DFT results

## F-43m InP(110) on Aea2 Si2CN4(100)
r2SCAN+rVV10 with HSE06 band edges results
barrier height for holes going from InP to Si₂CN₄: 1.12 eV
barrier height for electrons going from Si₂CN₄ to InP: -3.27 eV

## LaGa₂(0001) on top of CoSi₂(111)
r2SCAN+rVV10 results
work of separation W_sep: 2.65 J/m²
shortest interatomic distance across the interface: 2.84 Å
ΔΦ (LaGa₂ relative to CoSi₂): -1.86 eV

## LaCuOS(001) grown on TlBr(100)
r2SCAN+rVV10 with HSE06 band edges results
barrier height for holes going from LaCuOS to TlBr: 1.04 eV
barrier height for electrons going from TlBr to LaCuOS: 2.04 eV

## monolayer MoSe2 on 1T-TaSe2
r2SCAN+rVV10 results
rigid work of separation: 0.293 J/m²
interface distance d: 3.45 Å
WF of the contact: 4.83 eV